Simulation summary

formula; symmetry; system; method; remark; result
Ta3B2; P4/mbm; at 300 K; r²SCAN; -; "upper cut-off frequency enclosing 50% of the integrated spectral thermal conductivity κ(ω) 132 cm-1; upper cut-off frequency enclosing 90% of the integrated spectral thermal conductivity κ(ω) 181 cm-1"
Ca₅NbN₅; No. 8; -; r²SCAN; signs depend on the cell's orientation; "r33^ion 2.71 pm/V; r53^ion 0.39 pm/V; r13^ion -0.56 pm/V; r31^ion -0.02 pm/V; r51^ion 0.03 pm/V; r11^ion 0.37 pm/V"